Calculated properties

WMoAs2Br2 [#156] | PBEsol+DMFT | largest long-lived d-shell local moment in the paramagnetic state 0.033 μB | maximum instantaneous local moment of a d shell 1.718 μB
C6H18BGaO [#14], under an applied pressure of 0.5 GPa | HSE06+D3 | maximum distance from O to its first-shell neighbors 1.449 Å | ΔV/V0 -4.389 %
C32H22CuN8O4S4 [P1], at 2 GPa | B1WC | calculated band gap Eg 1.39 eV
C18H8N4Te2 [#12], +2% isotropic strain within the (001) plane | HSE06+D3(BJ) | N(E) within ~0.4 eV of EF 0.068 states/eV per atom
Co3Ni5 [Pmm2] | DFT-HSE06 | N(E) within ~0.2 eV of EF 0.235 states/eV per atom | spin polarisation in the vicinity of the Fermi level -6.04 % | highest spin magnetic moment among all atomic sites 2.250 μB
Ta2ReTe3S3 [Cm] | rev-vdW-DF2 | V/N 22.7 Å^3/atom
BiSe2 [#12] | PET-MAD-S 1.6+D3(BJ) (machine-learned potential) | V/N 27.7 Å^3/atom
Ag2AlGaS4 [I-4] | DFT-r2SCAN | V/N 21.3 Å^3/atom
BiSbTe3, two-dimensional structure, uniaxial ε = +4% along the shortest lattice translation | HSEsol | ionization potential 5.52 eV
Pb2Bi2S3Po2 [#164] | DFT-HSE06 | calculated band gap Eg 0.62 eV
BaLaCuS3 [#63] | DFT-r2SCAN | V/N 25.2 Å^3/atom
FeIr2 [C2/m], spins up-up-down | DFT (LDA) (remark: doubtful) | energy relative to the FM-initialized state -3.081 meV per Fe atom